With RPBE//r2SCAN+rVV10, we obtain for the reaction Sb(CH3)3(g) → Sb(CH3)2* + CH3* (dissociative adsorption; Sb(CH3)2 goes to the Sb atom and CH3 to the In atom) at two bonded surface atoms (bare In and bare Sb) on clean InSb(110) (1.80 nm² cell) (remark: not checked against measurements) an adsorption energy prior to reaction, negative for binding of -0.12 eV and a reaction energy relative to the separated reactants of 0.17 eV.

Calculations on the reaction O-ZnEt* + H2O2 → O-Zn(OEt)* + H2O (oxidant's insertion; following O-H* + ZnEt2 → O-ZnEt* + C2H6; the grafted Zn is bonded to one O and one OH of the surface) on hydroxylated wurtzite ZnO(0001), with 5.6 bridging OH per nm² (1.08 nm² cell) with rev-vdW-DF2//r2SCAN+rVV10 (remark: not checked against measurements; the polar slab has an unscreened field) yield an adsorption energy prior to reaction, negative for binding of -1.42 eV.

With HSE06-D3(BJ)//r2SCAN+rVV10, we obtain for the etch step (*O)3Si(SH) + HCl(g) → (*O)3SiCl + H2S(g) (HCl replacing SH) on α-cristobalite SiO2(101) with 4.9 single silanols per nm² (1.63 nm² cell) (remark: not checked against measurements) a pre-reaction adsorption energy (negative = favorable) of -0.45 eV.

Calculations on the reaction N-H* + BMe3 → N-BMe2* + CH4 (first ligand exchange) on β-Si3N4(0001) surface with 6.0 NH2/nm² and 6.0 NH/nm² (computational cell spanning 1.50 nm^2) with HSE06-D3(BJ)//r2SCAN+rVV10 with a CCSD(T) cluster correction (remark: not checked against measurements) yield an adsorption energy prior to reaction (negative values indicate binding) of -0.96 eV, an energy of the separated products relative to the separated reactants of -1.50 eV, an E(adsorbed products before desorption) − E(separated reactants) of -1.64 eV and a desorption energy of the gaseous byproduct of 0.14 eV.